First-principles data

Calculations on a monoclinic MgMnBi₂S₄Cl₂(010) slab (C2/m, no. 12) (t_film = 3.8 Å) with DFT-r2SCAN (remark: not the ground state) yield a net magnetic moment of 0.5 μB/atom.

With DFT-PBEsol, we obtain for trigonal Sc₄Co₆InGa (P3̄m1, no. 164) (remark: doubtful) a net magnetic moment of 0.1 μB/atom.

With DFT-r2SCAN, we obtain for tetragonal DyNi₂Si₂ (I4/mmm, no. 139) a net magnetic moment of 1.0 μB/atom.

With optPBE-vdW, we obtain for a hexagonal Na₂TaVSe₄(112̄0) slab (P6̄m2, no. 187) (t_film = 8.6 Å) a net magnetic moment of 0.2 μB/atom.

With DFT-HSE06, we obtain for a (100) film of Sr₂RhCuO₆ (thickness of about 10 Å, with substitution of the outermost O by N) a net magnetic moment of 0.3 μB/atom.

With DFT-r2SCAN, we obtain for cubic Cs₂TlMnCl₆ (Fm3̄m, no. 225) a net magnetic moment of 0.4 μB/atom.

Calculations on a tetragonal Fe₂CuAl₃(110) slab (P4/mmm, no. 123) (t_film = 6.1 Å) with DFT-HSE06 yield a net magnetic moment of 0.8 μB/atom.

Calculations on a monoclinic CaMnF₆(010) slab (C2/m, no. 12) (t_film = 14.3 Å) with DFT-r2SCAN yield a net magnetic moment of 0.4 μB/atom.

Calculations on a (10-10) film of TaCrAlC (film thickness ~8 Å, plane indexed on the ordered lattice, Ti replacing the outermost Al atoms) with HISS yield a net magnetic moment of 0.6 μB/atom.

With DFT-PBEsol, we obtain for cubic VRhSb (F4̄3m, no. 216) a net magnetic moment of 0.3 μB/atom.

Calculations on tetragonal ZrFe₄Si₂ (P4₂/mnm, no. 136) with DFT-PBEsol yield a net magnetic moment of 0.4 μB/atom.

Calculations on hexagonal MnCrIr₆ (P6̄m2, no. 187) with PBEsol+SOC yield a net magnetic moment of 0.3 μB/atom.

Calculations on hexagonal GdNiAl (P6̄2m, no. 189) with HISS yield a net magnetic moment of 2.5 μB/atom.

With DFT-PBEsol, we obtain for an orthorhombic CoIn₂(100) slab (Fddd, no. 70) (t_film = 3.9 Å) a net magnetic moment of 0.3 μB/atom.

Calculations on a monoclinic MnPt₆Ni₅(001) slab (P2/m, no. 10) (t_film = 6.5 Å) with DFT-HSE06 yield a net magnetic moment of 1.0 μB/atom.

Calculations on a tetragonal MgMnGe(100) slab (P4/nmm, no. 129) (t_film = 3.8 Å) with DFT-PBEsol yield a net magnetic moment of 1.0 μB/atom.

With r2SCAN+rVV10, we obtain for monoclinic Fe₂Ni₅ (C2/c, no. 15) a net magnetic moment of 1.4 μB/atom.

Calculations on the (101) surface of Cr2Rh3Zn (P4/mmm) (8.5 Å film) with vdW-DF-C09 yield a net magnetic moment of 0.9 μB/atom.

With DFT-PBEsol, we obtain for a (001) film of Fe₄Zn₃ (slab thickness ca. 10 Å, Miller indices {100} in the underlying cubic lattice, In substitution at the outermost Zn positions) a net magnetic moment of 1.2 μB/atom.

Calculations on a trigonal LiCrSe₂(112̄0) slab (P3̄m1, no. 164) (t_film = 10.9 Å) with DFT-PBEsol yield a net magnetic moment of 0.8 μB/atom.

With DFT-PBEsol, we obtain for a rhombohedral Rh₃Co₄(112̄0) slab (R3m, no. 160) (t_film = 5.2 Å) a net magnetic moment of 1.3 μB/atom.

Calculations on SrMnSb2 (P4/nmm) with DFT (LDA) (remark: not the ground state) yield a net magnetic moment of 0.7 μB/atom.

Calculations on tetragonal MoFe₂Pt₃ (P4/mmm, no. 123) with TM yield a net magnetic moment of 1.1 μB/atom.

Calculations on a tetragonal LaCoSb₂(100) slab (P4/nmm, no. 129) (t_film = 10.9 Å) with WC yield a net magnetic moment of 0.1 μB/atom.